First-principles data

## CsCl-type RuAl(110) / about 10 Å of melt-quenched Ti2ON / CsCl-type RuAl(110) junction, lowest-energy of 3 small samples, layers listed bottom to top, close-packed rows parallel
r2SCAN + Landauer transport results
remark: this method missed its lab check on sharp joins of pure metals; a learned potential made the glass; the film is partly ordered
specific resistance: 7.59 fΩ m²
average electron reflection coefficient: 91.2 %
ballistic Landauer conductance per unit area: 0.1201 ×10¹⁵ S/m²

## bcc Mo(110)/2-atomic-layer hcp Ti(0001)/bcc Mo(110) sandwich, bottom → top, 15:14:15 surface cells, ε_max = 0.9%, close-packed rows ∥
r2SCAN + Landauer transport results
remark: this method missed its lab check on sharp joins of pure metals; an idealized interface; a layer is distorted or partly rebuilt
specific resistance: 1.55 fΩ m²
average electron reflection coefficient: 64.0 %
ballistic Landauer conductance per unit area: 0.4138 ×10¹⁵ S/m²

## asymmetric 43.2° grain boundary (5 -8 4)/(-10 -2 1) (Σ35) in bcc Mo
r2SCAN + Landauer transport results
remark: this method missed its lab check
specific resistance: 0.947 fΩ m²
average electron reflection coefficient, incident from the (5 8̄ 4) grain: 52.9 %
average electron reflection coefficient, incident from the (1̄0 2̄ 1) grain: 54.2 %
ballistic Landauer conductance per unit area: 0.5656 ×10¹⁵ S/m²

## [12̄10](303̄2) symmetric tilt GB (tilt axis, then GB plane) in hcp Re
LAK + Landauer transport results
remark: the same calculation in r2SCAN missed its lab check
specific resistance: 1.25 fΩ m²
average electron reflection coefficient: 57.4 %
ballistic Landauer conductance per unit area: 0.4607 ×10¹⁵ S/m²

## Σ3 (112)[1-10] symmetric tilt grain boundary (coherent twin) in bcc Nb
r2SCAN + Landauer transport results
remark: this method missed its lab check
specific resistance: 0.351 fΩ m²
average electron reflection coefficient: 39.8 %
ballistic Landauer conductance per unit area: 1.135 ×10¹⁵ S/m²

## Σ51 (117)[1-10] symmetric tilt grain boundary in fcc Ag
r2SCAN + Landauer transport results
remark: this method missed its lab check
specific resistance: 0.117 fΩ m²
average electron reflection coefficient: 9.19 %
ballistic Landauer conductance per unit area: 0.7861 ×10¹⁵ S/m²

## the (133) twin boundary in C54 TiSi2, with a the shortest axis and c the longest
PBEsol + Landauer transport results
remark: the same calculation in r2SCAN missed its lab check on pure metals' clean boundaries
specific resistance: 1.78 fΩ m²
average electron reflection coefficient: 52.6 %
ballistic Landauer conductance per unit area: 0.2951 ×10¹⁵ S/m²

## Si substituting for Mo at the asymmetric 60° grain boundary (-9 3 4)/(-5 -1 20) in C11b MoSi2, areal antisite concentration of 1.66 nm⁻², lowest-energy geometry obtained
r2SCAN + Landauer transport results
remark: this method missed its lab check on pure metals' clean boundaries; sensitive to the cell, as the crystal has few channels
specific resistance: 77.1 fΩ m²
average electron reflection coefficient, incident from the (9̄ 3 4) grain: 90.0 %
average electron reflection coefficient, incident from the (5̄ 1̄ 20) grain: 91.5 %
ballistic Landauer conductance per unit area: 0.01177 ×10¹⁵ S/m²